Task: estimate the PBEsol ΔSCF on r²SCAN+rVV10 geometries result for an S atom (in SH; bonded to H, and to Zr of the surface) of reacted H2S (split into SH (on Zr) and H (on O)) on clean monoclinic ZrO₂(1̄11) slab (areal coverage of 0.75 per square nanometer) (remark: not checked against measurements; other products may be lower).
Answer: core-level S 2p3/2 binding-energy shift (relative to S bonded to 2 H in gaseous H2S) -3.49 eV

Q: What does PBEsol ΔSCF on r²SCAN+rVV10 geometries give for an S atom (in CH3S; bonded to C, and to 2 Ru of the surface) of reacted MeSH (split into CH3S (on Ru) and H (on Ru)) on bare RuAl(110) surface (areal coverage of 1.00 per square nanometer) (remark: not checked against measurements; other products may be lower)?
A: The core-level S 2p3/2 binding-energy shift (relative to S bonded to H and C in gaseous MeSH, after adding the adsorbate-free surface's work function) is -2.27 eV.

Q: What does r²SCAN ΔSCF on r²SCAN+rVV10 geometries give for an S atom (bonded to H and C, and to Ru of the surface; donating an H bond to O) of intact adsorbed PhSH on Ru(0001), with a quarter layer of O in hcp hollows (2×2) (coverage 0.99 per nm²) (remark: not checked against measurements; at best metastable, as a reacted form is lower)?
A: The core-level S 2p3/2 binding-energy shift (relative to S bonded to H and C in gaseous PhSH, after adding the adsorbate-free surface's work function) is -0.66 eV, the initial-state part of the S 2p3/2 shift (relative to S bonded to H and C in gaseous PhSH, after adding the adsorbate-free surface's work function) is 1.95 eV and the final-state (screening) part of the S 2p3/2 shift (relative to S bonded to H and C in gaseous PhSH, after adding the adsorbate-free surface's work function) is -2.61 eV.

Task: estimate the HSE06 ΔSCF on r²SCAN+rVV10 geometries result for an S atom (in a molecule with no bond to the surface; bonded to H and C; accepting 2 H bonds from O) of intact adsorbed BuSH on amorphous SiO₂ with 4.1 OH groups/nm² (areal coverage of 0.69 per square nanometer) (remark: not checked against measurements; one small patch, and a learned potential made the glass; the surface is metastable, as it has a lower form).
Answer: core-level S 2p3/2 binding-energy shift (relative to S bonded to H and C in gaseous BuSH) 0.53 eV

Task: estimate the r²SCAN ΔSCF on r²SCAN+rVV10 geometries result for an S atom (in F4S, which has no bond to the surface; bonded to 4 F) of reacted SF6 (split into F4S (with no bond to the surface) and 2 × F (on Si)) on Si(100)-(2×1), with one H on each dimer atom (coverage 0.85 per nm²) (remark: not checked against measurements; other products may be lower; less sure, as electrons probably drifted into a level that the hole pulls down; a charge-transfer final state, so the main line may lie higher).
Answer: core-level S 2p3/2 binding-energy shift (relative to S bonded to 6 F in gaseous SF6) -6.05 eV and final-state (screening) part of the S 2p3/2 shift (relative to S bonded to 6 F in gaseous SF6) -2.60 eV

Q: What does r²SCAN ΔSCF on r²SCAN+rVV10 geometries give for an S atom (bonded to H and C, and to Hf of the surface; accepting an H bond from N) of intact adsorbed EtSH on aminated monoclinic HfO₂(001) (bridging NH₂: 3.8 nm⁻², bridging OH: 3.8 nm⁻²) (areal coverage of 0.95 per square nanometer) (remark: not checked against measurements; the surface is metastable, as it has a lower form)?
A: The core-level S 2p3/2 binding-energy shift (relative to S bonded to H and C in gaseous EtSH) is -0.59 eV, the initial-state part of the S 2p3/2 shift (relative to S bonded to H and C in gaseous EtSH) is 0.89 eV and the final-state (screening) part of the S 2p3/2 shift (relative to S bonded to H and C in gaseous EtSH) is -1.48 eV.

Q: What does RPBE ΔSCF on r²SCAN+rVV10 geometries give for an S atom (bonded to H and C, and to Ti of the surface) of intact adsorbed EtSH on TiSi₂(001) (Strukturbericht C54, clean surface) (areal coverage of 0.64 per square nanometer) (remark: not checked against measurements; the thin slab distorts; the surface is metastable, as it has a lower form)?
A: The core-level S 2p3/2 binding-energy shift (relative to S bonded to H and C in gaseous EtSH, after adding the adsorbate-free surface's work function) is -1.62 eV.

Task: estimate the RPBE ΔSCF on r²SCAN+rVV10 geometries result for an S atom (in CH3S; bonded to C, and to 3 W of the surface) of reacted MeSH (split into CH3S (on W) and H (on W)) on bare W(110) (coverage 0.88 per nm²) (remark: not checked against measurements; other products may be lower).
Answer: core-level S 2p3/2 binding-energy shift (relative to S bonded to H and C in gaseous MeSH, after adding the adsorbate-free surface's work function) -1.70 eV

Q: What does r²SCAN ΔSCF on r²SCAN+rVV10 geometries give for an S atom (in C4H4S; bonded to C, and to 2 Mo of the surface) of reacted thiophene (rearranged) on clean Mo(110) surface (areal coverage of 0.89 per square nanometer) (remark: not checked against measurements; other products may be lower)?
A: The core-level S 2p3/2 binding-energy shift (relative to S bonded to 2 C in gaseous thiophene, after adding the adsorbate-free surface's work function) is -2.87 eV, the initial-state part of the S 2p3/2 shift (relative to S bonded to 2 C in gaseous thiophene, after adding the adsorbate-free surface's work function) is 0.47 eV and the final-state (screening) part of the S 2p3/2 shift (relative to S bonded to 2 C in gaseous thiophene, after adding the adsorbate-free surface's work function) is -3.34 eV.

Task: estimate the RPBE ΔSCF on r²SCAN+rVV10 geometries result for an S atom (bonded to 3 Ir of the surface) of reacted COS (split into CO (on Ir) and S (on Ir)) on Ir(111), with a quarter layer of O in fcc hollows (2×2) (coverage 0.98 per nm²) (remark: not checked against measurements; other products may be lower).
Answer: core-level S 2p3/2 binding-energy shift (relative to S bonded to C in gaseous COS, after adding the adsorbate-free surface's work function) -2.99 eV

Q: What does RPBE ΔSCF on r²SCAN+rVV10 geometries give for an S atom (in SH; bonded to H, and to Si and Co of the surface) of reacted H2S (split into SH (on Co and Si) and H (on Co)) on CoSi₂(111) without adsorbates, its outer trilayer consisting of one Co plane between two Si planes (areal coverage of 0.91 per square nanometer) (remark: not checked against measurements; other products may be lower)?
A: The core-level S 2p3/2 binding-energy shift (relative to S bonded to 2 H in gaseous H2S, after adding the adsorbate-free surface's work function) is -2.55 eV.

Q: What does r²SCAN ΔSCF on r²SCAN+rVV10 geometries give for an S atom (bonded to H and C, and to Ni of the surface) of intact adsorbed MeSH on bare NiSi(010), in the setting Pnma, whose b is the shortest axis (coverage 0.89 per nm²) (remark: not checked against measurements; the thin slab distorts; the surface is metastable, as it has a lower form; at best metastable, as a reacted form is lower)?
A: The core-level S 2p3/2 binding-energy shift (relative to S bonded to H and C in gaseous MeSH, after adding the adsorbate-free surface's work function) is -0.85 eV, the initial-state part of the S 2p3/2 shift (relative to S bonded to H and C in gaseous MeSH, after adding the adsorbate-free surface's work function) is 1.97 eV and the final-state (screening) part of the S 2p3/2 shift (relative to S bonded to H and C in gaseous MeSH, after adding the adsorbate-free surface's work function) is -2.82 eV.

Q: What does PBEsol ΔSCF on r²SCAN+rVV10 geometries give for an S atom (in C2H5S; bonded to C, and to Zn of the surface; accepting an H bond from O) of reacted EtSH (split into C2H5S (on Zn) and H (on O)) on hydroxylated wz-ZnO(0001) (5.6 μ-OH nm⁻²) (areal coverage of 0.92 per square nanometer) (remark: not checked against measurements; the slab has an unscreened polarization field; other products may be lower)?
A: The core-level S 2p3/2 binding-energy shift (relative to S bonded to H and C in gaseous EtSH) is -4.07 eV.

Q: What does r²SCAN ΔSCF on r²SCAN+rVV10 geometries give for an S atom (bonded to H and C, and to Ni of the surface) of intact adsorbed MeSH on bare NiAl(110) surface (areal coverage of 1.08 per square nanometer) (remark: not checked against measurements)?
A: The core-level S 2p3/2 binding-energy shift (relative to S bonded to H and C in gaseous MeSH, after adding the adsorbate-free surface's work function) is -0.84 eV, the initial-state part of the S 2p3/2 shift (relative to S bonded to H and C in gaseous MeSH, after adding the adsorbate-free surface's work function) is 2.34 eV and the final-state (screening) part of the S 2p3/2 shift (relative to S bonded to H and C in gaseous MeSH, after adding the adsorbate-free surface's work function) is -3.18 eV.

Task: estimate the PBEsol ΔSCF on r²SCAN+rVV10 geometries result for an S atom (bonded to O and 2 Cl, and to Rh of the surface) of intact adsorbed SOCl2 on clean Rh(111) surface (areal coverage of 1.01 per square nanometer) (remark: not checked against measurements; at best metastable, as a reacted form is lower).
Answer: core-level S 2p3/2 binding-energy shift (relative to S bonded to O and 2 Cl in gaseous SOCl2, after adding the adsorbate-free surface's work function) -3.62 eV

Q: What does HSE06 ΔSCF on r²SCAN+rVV10 geometries give for an S atom (in SH; bonded to H, and to 2 Zn of the surface) of reacted H2S (split into SH (on Zn) and H (on O)) on clean surface of InGaZnO₄ in the amorphous phase (areal coverage of 0.86 per square nanometer) (remark: not checked against measurements; one small patch, and a learned potential made the glass; other products may be lower)?
A: The core-level S 2p3/2 binding-energy shift (relative to S bonded to 2 H in gaseous H2S) is -1.53 eV.

Q: What does HSE06 ΔSCF on r²SCAN+rVV10 geometries give for an S atom (in C2H5S; bonded to C, and to Ti of the surface; accepting an H bond from O) of the adsorbed product of the step OH* + EtSH → SEt* + H2O on hydroxylated (001) face of anatase-phase TiO₂ bearing 4.7 terminal OH groups per square nanometer (areal coverage of 0.78 per square nanometer) (remark: not checked against measurements; the real surface's full reconstruction is left out; the product may have lower forms)?
A: The core-level S 2p3/2 binding-energy shift (relative to S bonded to H and C in gaseous EtSH) is -2.07 eV.